Computed values

| compound | theory | remark | energy of the surface-bond-breaking configuration relative to the lowest-energy intact configuration [eV] |
|---|---|---|---|
| Co_2 cluster on the clean RuO2(110) surface | GGA-PBEsol | the slab's magnetism may be an artefact; the same calculation in r2SCAN+rVV10 missed its lab check; reactions weren't searched for, so a lower one may exist | -0.53 |